First-principles data

crystal, case, functional, d(Fe–I) [Å], centre-to-ligand Fe–C distance [Å], bond angle ∠(C–Fe–C) [degrees], θ(C–Fe–I) [degrees]
gaseous FeI(CO)2⁺, "quintet, cation of: dicarbonyliodoiron", ωB97X-D3(BJ), 2.401, 2.116, 138, 111